Simulation summary

At the r2SCAN level, Pt2CuZn [Fm-3m] shows a free-carrier plasma energy without interband screening of 5.92 eV, a first (lowest) plasmon energy of 17.69 eV, a plasmonic figure of merit −ε′/ε″ at 633 nm of 0.23, a solar absorptance of an opaque sample of 38 %, a VLT (10 nm film) of 23 % and a mean imaginary part of the interband dielectric function from 800 to 2500 nm of 27.
At the r2SCAN level, SrYAl6 [Pmm2] shows a free-carrier plasma energy without interband screening of 4.01 eV, a smallest principal Drude plasma energy ħω_p of 3.18 eV, a first (lowest) plasmon energy of 13.44 eV, a plasmonic figure of merit −ε′/ε″ at 633 nm of 0.24, a solar absorptance of an opaque sample of 35 % and a VLT (10 nm film) of 16 %.
At the r2SCAN level, SrCa2Pd [Cmcm] shows a free-carrier plasma energy without interband screening of 2.60 eV, a smallest principal Drude plasma energy ħω_p of 2.29 eV, a first (lowest) plasmon energy of 5.84 eV, a plasmonic figure of merit −ε′/ε″ at 633 nm of 1.3, a solar absorptance of an opaque sample of 34 % and a VLT (10 nm film) of 55 %.
According to r2SCAN, Mg3IrSi3 [C2/m] has a free-carrier plasma energy without interband screening of 4.07 eV, a smallest principal Drude plasma energy ħω_p of 3.02 eV, a first (lowest) plasmon energy of 17.10 eV, a solar absorptance of an opaque sample of 46 %, a VLT (10 nm film) of 25 % and a width of the hyperbolic region of 0.00 eV.
At the r2SCAN level, Ir5InGa4 [P4/mmm] shows a free-carrier plasma energy without interband screening of 4.99 eV, a smallest principal Drude plasma energy ħω_p of 4.82 eV, a first (lowest) plasmon energy of 19.83 eV, a solar absorptance of an opaque sample of 45 %, a VLT (10 nm film) of 31 % and a width of the hyperbolic region of 0.00 eV.
At the r2SCAN level, Sc3ZnC [Imma] shows a free-carrier plasma energy without interband screening of 2.06 eV, a smallest principal Drude plasma energy ħω_p of 1.70 eV, a first (lowest) plasmon energy of 13.87 eV, a solar absorptance of an opaque sample of 53 %, a VLT (10 nm film) of 25 % and a width of the hyperbolic region of 0.00 eV.
At the r2SCAN level, MnPt5Cu2 [I4/mmm] shows a free-carrier plasma energy without interband screening of 4.63 eV, a smallest principal Drude plasma energy ħω_p of 3.91 eV, a first (lowest) plasmon energy of 22.86 eV, a plasmonic figure of merit −ε′/ε″ at 633 nm of 0.48, a solar absorptance of an opaque sample of 32 % and a VLT (10 nm film) of 19 %.
According to r2SCAN, Sc12Cu6Sn [Im-3] has a free-carrier plasma energy without interband screening of 1.80 eV, a first (lowest) plasmon energy of 13.20 eV, a plasmonic figure of merit −ε′/ε″ at 633 nm of 0.24, a solar absorptance of an opaque sample of 43 %, a VLT (10 nm film) of 27 % and a mean imaginary part of the interband dielectric function from 800 to 2500 nm of 39.
At the r2SCAN level, YbCo2Al8 [Pbam] shows a free-carrier plasma energy without interband screening of 2.52 eV, a smallest principal Drude plasma energy ħω_p of 1.26 eV, a first (lowest) plasmon energy of 16.38 eV, a solar absorptance of an opaque sample of 44 %, a VLT (10 nm film) of 20 % and a width of the hyperbolic region of 0.00 eV.
At the r2SCAN level, Ca4AlP [P2/c] shows a free-carrier plasma energy without interband screening of 1.23 eV, a smallest principal Drude plasma energy ħω_p of 0.52 eV, a first (lowest) plasmon energy of 10.73 eV, a plasmonic figure of merit −ε′/ε″ at 633 nm of 0.00, a solar absorptance of an opaque sample of 59 % and a VLT (10 nm film) of 52 %.
According to r2SCAN, Y12Pd6Al [Im-3] has a free-carrier plasma energy without interband screening of 1.42 eV, a first (lowest) plasmon energy of 11.89 eV, a plasmonic figure of merit −ε′/ε″ at 633 nm of 0.19, a solar absorptance of an opaque sample of 42 %, a VLT (10 nm film) of 29 % and a mean imaginary part of the interband dielectric function from 800 to 2500 nm of 41.
According to r2SCAN, NiIrPt6 [I4/mmm] has a free-carrier plasma energy without interband screening of 5.49 eV, a smallest principal Drude plasma energy ħω_p of 4.62 eV, a plasmonic figure of merit −ε′/ε″ at 633 nm of 0.83, a solar absorptance of an opaque sample of 22 %, a VLT (10 nm film) of 15 % and a width of the hyperbolic region of 0.00 eV.
According to r2SCAN, α-PdSn2 has a free-carrier plasma energy without interband screening of 4.98 eV, a smallest principal Drude plasma energy ħω_p of 3.72 eV, a first (lowest) plasmon energy of 13.82 eV, a plasmonic figure of merit −ε′/ε″ at 633 nm of 0.09, a solar absorptance of an opaque sample of 34 % and a VLT (10 nm film) of 13 %.
At the r2SCAN level, WFeIr2 [Pmmm] shows a free-carrier plasma energy without interband screening of 6.29 eV, a smallest principal Drude plasma energy ħω_p of 5.30 eV, a solar absorptance of an opaque sample of 37 %, a VLT (10 nm film) of 11 %, a width of the hyperbolic region of 0.00 eV and a mean imaginary part of the interband dielectric function from 800 to 2500 nm of 29.
At the r2SCAN level, WRu2 [C2/m] shows a free-carrier plasma energy without interband screening of 5.50 eV, a smallest principal Drude plasma energy ħω_p of 4.60 eV, a first (lowest) plasmon energy of 10.82 eV, a solar absorptance of an opaque sample of 33 %, a VLT (10 nm film) of 9 % and a width of the hyperbolic region of 0.00 eV.
At the r2SCAN+U level, Sr2MnAlO6 [Fm-3m] shows a free-carrier plasma energy without interband screening of 2.35 eV, a first (lowest) plasmon energy of 1.28 eV, a transparency bandwidth above the plasmon resonance of 1.77 eV, a solar absorptance of an opaque sample of 74 %, a VLT (10 nm film) of 96 % and a mean imaginary part of the interband dielectric function from 800 to 2500 nm of 1.7.
According to r2SCAN, Y2Cu4AgGa3 [P-4m2] has a free-carrier plasma energy without interband screening of 5.22 eV, a smallest principal Drude plasma energy ħω_p of 3.77 eV, a first (lowest) plasmon energy of 13.23 eV, a plasmonic figure of merit −ε′/ε″ at 633 nm of 1.7, a solar absorptance of an opaque sample of 28 % and a VLT (10 nm film) of 50 %.
At the r2SCAN level, Sc2TiNi2 [P4/mbm] shows a free-carrier plasma energy without interband screening of 2.97 eV, a first (lowest) plasmon energy of 13.27 eV, a plasmonic figure of merit −ε′/ε″ at 633 nm of 0.00, a solar absorptance of an opaque sample of 42 %, a VLT (10 nm film) of 22 % and a width of the hyperbolic region of 0.00 eV.
At the r2SCAN level, Ni2PtGe [I4/mcm] shows a free-carrier plasma energy without interband screening of 1.99 eV, a smallest principal Drude plasma energy ħω_p of 1.83 eV, a first (lowest) plasmon energy of 17.87 eV, a plasmonic figure of merit −ε′/ε″ at 633 nm of 0.25, a solar absorptance of an opaque sample of 37 % and a VLT (10 nm film) of 17 %.
At the r2SCAN level, Sc2Se [P63/mmc] shows a free-carrier plasma energy without interband screening of 2.27 eV, a smallest principal Drude plasma energy ħω_p of 2.15 eV, a first (lowest) plasmon energy of 16.11 eV, a solar absorptance of an opaque sample of 61 %, a VLT (10 nm film) of 45 % and a width of the hyperbolic region of 0.00 eV.
According to r2SCAN, Ti4AuInN2 [P-6m2] has a free-carrier plasma energy without interband screening of 3.25 eV, a smallest principal Drude plasma energy ħω_p of 2.45 eV, a first (lowest) plasmon energy of 14.30 eV, a solar absorptance of an opaque sample of 43 %, a VLT (10 nm film) of 23 % and a width of the hyperbolic region of 0.00 eV.
According to r2SCAN, La4Mg3Ir2 [P2/m] has a free-carrier plasma energy without interband screening of 2.77 eV, a smallest principal Drude plasma energy ħω_p of 2.06 eV, a first (lowest) plasmon energy of 11.92 eV, a plasmonic figure of merit −ε′/ε″ at 633 nm of 0.17, a solar absorptance of an opaque sample of 41 % and a VLT (10 nm film) of 28 %.
At the r2SCAN level, MgV2Ru3 [P4/mmm] shows a free-carrier plasma energy without interband screening of 3.11 eV, a smallest principal Drude plasma energy ħω_p of 1.70 eV, a first (lowest) plasmon energy of 11.69 eV, a solar absorptance of an opaque sample of 37 %, a VLT (10 nm film) of 8 % and a width of the hyperbolic region of 0.00 eV.
According to r2SCAN, Sr3Rh4As4 [I-43m] has a free-carrier plasma energy without interband screening of 2.48 eV, a first (lowest) plasmon energy of 11.67 eV, a plasmonic figure of merit −ε′/ε″ at 633 nm of 0.09, a solar absorptance of an opaque sample of 50 %, a VLT (10 nm film) of 36 % and a mean imaginary part of the interband dielectric function from 800 to 2500 nm of 24.